compound, space group, system, functional, result
CsC9, P6/mmm, (0001) surface, r2SCAN, work function Φ 3.39 eV
(110)-oriented SrAl2ThO6 surface, "P4/mmm, no. 123", -, r2SCAN, surface energy σ 1.62 J m⁻²